r2SCAN meta-GGA gives an O atom (bonded to 1 Ga and 2 Zn; 2.61 Å from the defect) at an O vacancy with one H 2.8 Å away (charge -1; as H on metal; the missing O was bonded to 2 Ga and 1 Zn; the metals nearest to the vacant site are Ga at 1.5 Å, Zn at 1.9 Å, Ga at 2.1 Å, Zn at 3.3 Å and Ga at 3.4 Å) in non-crystalline Ga-Zn oxide of metal composition Ga:Zn = 1:1 (remark: not checked against measurements; a learned potential made the glass; metals trap two of the electrons; without the cell's charged background, about 0.2 eV higher per unit of positive charge; with the core hole its sign may differ) an initial-state O 1s core-level binding energy shift relative to the O average in the defect-free film of -0.26 eV and a change in the atom's initial-state O 1s binding energy on introducing the defect of 0.02 eV.